Li-for-Al substitution at the (11-20) 180° domain wall of wurtzite-structure AlN, armchair IDB, q = -2, 107 Å² of boundary per defect
functional: r2SCAN+rVV10
minimum bond length at Li in the minimum-energy configuration at the domain wall: 1.95 Å
QTAIM (Bader) net charge of Li at its lowest-energy position at the domain wall: 0.87 e
shortest bond length of Li in the energetically favored domain: 2.02 Å
q_Bader(Li) in the preferred domain: 0.87 e